Calculations on CaB$_{2}$S$_{4}$ (space group No. 66) (at T = 300 K) with DFT-r2SCAN yield a κ$_{L}$ of 9.0 W m-1 K-1, a monoisotopic lattice thermal conductivity of 9.4 W m-1 K-1, a lattice thermal conductivity at a crystallite size of 100 nm of 6.5 W m-1 K-1, a phonon thermal diffusivity D$_{ph}$ of 5.1 mm²/s, a constant-volume heat capacity of 1.76 MJ/(m³ K) and an anharmonic phonon linewidth as a percentage of phonon frequency (weighted by heat capacity) of 1.1.